Computed values

Crystal & Case & Theory & Theoretical lowest direct band-gap energy E_dir [eV] & measured \\
\hline
8H-silicon carbide & started as P63mc (form 1) & DFT-PBEsol & 2.748 & SiC (3C, F-43m): smallest direct gap 6.0 eV (298 K) \\